Computed values

[GGA-PBEsol] ordered Sn0.375Ge0.625Se0.25Te0.75 [Cm], I_Te center (site 1 of 6), 1 in 18: substitution energy E_sub = 0.15 eV